Simulation summary

Within DFT-r2SCAN, Rb₃AuSi₄ in Pmmn, no. 59 is found to have a modulus of elasticity in shear of 12 GPa and an E of 30 GPa.
Within DFT-r2SCAN, Sc2CuGa3 in Pmm2 is found to have a modulus of elasticity in shear of 66 GPa and an E of 160 GPa.
Within DFT-r2SCAN, AgCuHgSiSe₄ in I4̄, no. 82 is found to have a modulus of elasticity in shear of 19 GPa and an E of 52 GPa.
Within r2SCAN+rVV10, TaRu₂ in Pnma, no. 62 is found to have a modulus of elasticity in shear of 123 GPa and an E of 323 GPa.
Within r2SCAN+rVV10, SrPdPtAs2 in P21/c is found to have a modulus of elasticity in shear of 32 GPa and an E of 88 GPa.
Within DFT-r2SCAN, ScNbGe in P4/nmm, no. 129 is found to have a modulus of elasticity in shear of 44 GPa and an E of 117 GPa.
Sc5Sn3 in P63/mcm was studied in DFT-r2SCAN, where its modulus of elasticity in shear equals 56 GPa and its E equals 136 GPa.
inverse spinel NiFe2O4 in Imma was studied in r2SCAN+U, where its modulus of elasticity in shear equals 76 GPa and its E equals 202 GPa. In the lab, NiFe2O4 (Fd-3m) shows a shear modulus of 73.4 GPa (polycrystal, 298 K) and a Young's modulus of 180 GPa.
RbSrNb₂O₆ in P4/mmm, no. 123 was studied in r2SCAN+rVV10, where its modulus of elasticity in shear equals 114 GPa and its E equals 286 GPa.
wolframite-type GaTaO₄ was studied in r2SCAN+U, where its modulus of elasticity in shear equals 95 GPa and its E equals 250 GPa.
Within DFT-r2SCAN, Pd2Ag2Al in I4/mmm is found to have a modulus of elasticity in shear of 47 GPa and an E of 127 GPa.
BaSi₆N₈ in Imm2, no. 44 was studied in r2SCAN+rVV10, where its modulus of elasticity in shear equals 115 GPa and its E equals 283 GPa.
TbAl₄ in Imma, no. 74 was studied in DFT-r2SCAN, where its modulus of elasticity in shear equals 59 GPa and its E equals 144 GPa.
Within DFT-r2SCAN, Sc₂Se₃ in Fddd, no. 70 is found to have a modulus of elasticity in shear of 35 GPa and an E of 87 GPa.
Rb2CrO3 in P21/m was studied in r2SCAN+U, where its modulus of elasticity in shear equals 16 GPa and its E equals 41 GPa.
Within r2SCAN+rVV10, CrO(PO₄) in Pnma, no. 62 is found to have a modulus of elasticity in shear of 38 GPa and an E of 91 GPa.
Within r2SCAN+rVV10, BiClF2 in Cmcm is found to have a modulus of elasticity in shear of 29 GPa and an E of 78 GPa.
Ag2GeSeS2 in Cc was studied in DFT-r2SCAN, where its modulus of elasticity in shear equals 14 GPa and its E equals 38 GPa.
SrPtIn in Pnma, no. 62 was studied in DFT-r2SCAN, where its modulus of elasticity in shear equals 28 GPa and its E equals 74 GPa.
Bi₂O₂(C₄O₄) in C2/m, no. 12 was studied in DFT-r2SCAN, where its modulus of elasticity in shear equals 19 GPa and its E equals 48 GPa.
LaSnO in P4/nmm, no. 129 was studied in DFT-r2SCAN, where its modulus of elasticity in shear equals 29 GPa and its E equals 75 GPa.
Sr2ZnS3 in Pnma was studied in DFT-PBEsol, where its modulus of elasticity in shear equals 32 GPa and its E equals 80 GPa.
Within DFT-r2SCAN, Mg4Pd3Cu in R-3m is found to have a modulus of elasticity in shear of 32 GPa and an E of 86 GPa.
Bi₂FeGaO₆ in P1, no. 1 was studied in r2SCAN+U, where its modulus of elasticity in shear equals 46 GPa and its E equals 116 GPa.
In₈Sn in I4/mmm, no. 139 was studied in DFT-r2SCAN, where its modulus of elasticity in shear equals 6 GPa and its E equals 16 GPa.
LuCuS₂ in P3m1, no. 156 was studied in DFT-r2SCAN, where its modulus of elasticity in shear equals 40 GPa and its E equals 103 GPa.
Within DFT-r2SCAN, CaLaPt₂P₂ in P3̄m1, no. 164 is found to have a modulus of elasticity in shear of 48 GPa and an E of 124 GPa.
FePd₈ in I4/mmm, no. 139 was studied in DFT-r2SCAN, where its modulus of elasticity in shear equals 65 GPa and its E equals 175 GPa.
Within r2SCAN+rVV10, AgZn₂InTe₄ in I4̄, no. 82 is found to have a modulus of elasticity in shear of 19 GPa and an E of 50 GPa.
BiPtS in P213 was studied in DFT-r2SCAN, where its modulus of elasticity in shear equals 36 GPa and its E equals 97 GPa.
MnCoGe4 in I4/m was studied in DFT-r2SCAN, where its modulus of elasticity in shear equals 60 GPa and its E equals 150 GPa.
Within r2SCAN+rVV10, K₂GeP₂ in Ibam, no. 72 is found to have a modulus of elasticity in shear of 13 GPa and an E of 33 GPa.